DFT results

Calculations on F on O's site next to Lu on Hf's site in monoclinic HfO2 [P21/c] (charge -1, spin 1/2, on the O site with 3 Hf at a mean 2.08 Å, about C1 symmetry, nucleus: Hf with 7 O at 2.05 to 2.24 Å, 3.38 Å from the atom with the most spin) with DD-PBE0 on HSE06 geometries (remark: hardly checked against measurements for such a metal; the orbital term is left out, and may be large; the isotropic part lacks core polarization) yield an A_iso(¹⁷⁷Hf) of 19.2 MHz and an axial part (A∥ − A_iso)/2 of the ¹⁷⁷Hf hyperfine tensor of -0.99 MHz.